Calculated properties

Sr2Ca2Pd3 (space group C2/m) | r²SCAN | maximum ρλ over the transport axes: 35.8 ×10⁻¹⁶ Ω m²
TiW4Cr (space group C2/m) | r²SCAN | mean net atomic charge of Ti from Bader analysis: 1.28 e | mean net atomic charge of W from Bader analysis: -0.38 e | mean net atomic charge of Cr from Bader analysis: 0.23 e
LaCuZnAs2 (space group P3m1) | r²SCAN | average Bader volume per La atom: 21.8 Å³ | average Bader volume per Cu atom: 15.6 Å³ | average Bader volume per Zn atom: 15.0 Å³ | average Bader volume per As atom: 26.7 Å³
W2CoNi6 (space group C2/m) | r²SCAN | Co-site μ_spin magnitude (incl. SOC): 1.02 Bohr magnetons
ZrNiRhZn (space group F-43m) | r²SCAN | d_NN(Ni–Zn): 2.67 angstrom | d_NN(Zr–Ni): 2.67 angstrom | d_NN(Zr–Rh): 2.67 angstrom
NiPt6Al (space group Fmmm) | r²SCAN | average Bader volume per Ni atom: 10.4 Å³ | average Bader volume per Pt atom: 16.9 Å³ | average Bader volume per Al atom: 5.0 Å³
Zn3Al2S6 (space group R3) | r²SCAN | stiffness coefficient c11: 90.2 GPa | stiffness coefficient c12: 34.2 GPa | stiffness coefficient c13: 28.6 GPa | stiffness coefficient c33: 124 GPa | stiffness coefficient c44: 27.4 GPa | stiffness coefficient c14: 0.0 GPa
Be4MnSe5 (space group I-4) | r2SCAN shifted to the HSE06 gap | long-wavelength refractive index: 2.32 | ε_inf: 5.39 | n(589 nm): 2.40 | Δn(λ → ∞): 0.007 | birefringence (λ = 589 nm): 0.008 | Abbe coefficient: 23